PBEsol at r2SCAN's lattice run on c-elemental silicon, carbon–nitrogen complex (C_Si–Nᵢ), charge state 0, C1 symmetry finished: mean distance from N to 3 Si neighbours (for the defect's N, 64-site cell, one k-point) = 1.774 Å, mean distance from C to 2 Si neighbours (for the defect's C, 64-site cell, one k-point) = 1.949 Å